{"compound": "PtF6* + Si* -> PtF5* + SiF* on Pt (111)", "method": "harmonic transition-state theory on RPBE//rev-vdW-DF2", "remark": "the saddle is only one stage's, and another may be higher; a lower minimum lies just before the saddle; DFT didn't follow the whole path", "base-10 logarithm of the per-site forward rate constant in s⁻¹ at 200 °C and unit coverages": 12.2, "base-10 logarithm of the per-site forward rate constant in s⁻¹ at 300 °C and unit coverages": 12.2, "base-10 logarithm of the per-site forward rate constant in s⁻¹ at 400 °C and unit coverages": 12.3}
{"compound": "H at the Σ3 (111)[1-10] symmetric tilt grain boundary in bcc W", "system": "interstitial, 1.44 solute atoms per nm²", "method": "r2SCAN + Landauer transport", "remark": "this method missed its lab check on pure metals' clean boundaries; may not be converged", "solute contribution to the specific grain boundary resistance [fΩ m²]": 0.030, "specific resistance [fΩ m²]": 1.50, "electron reflection coefficient R (mean) [%]": 56.0, "Landauer conductance per unit area [×10¹⁵ S/m²]": 0.3726}
{"compound": "monoclinic ZrO2", "system": "Ga_Zr defect, charge -1", "method": "PBEsol (partly with r2SCAN force constants) + T-matrix", "remark": "not checked against measurements; the defect's scattering is probably a little low; a charged defect's resonance can depend on the cell's size; the host's anharmonic force constants fit less well than usual", "f_res,min from the phonon scattering phase shifts, sharp or broad resonance [THz]": 3.7}
{"compound": "unfunctionalized RuO2(110)", "system": "ordered monolayer of the amine C6H7N (R-NH2 → RNH2*, R = phenyl)", "method": "optB88-vdW on rev-vdW-DF2 geometries", "remark": "this kind of calculation missed its lab check; r2SCAN+rVV10's magnetism here may be an artefact; at one density or more, without spin, though the layer may be magnetic", "SAM packing density with the lowest energy per adsorbate (2.55 vs 3.4 vs 5.1) [molecules/nm²]": 2.55}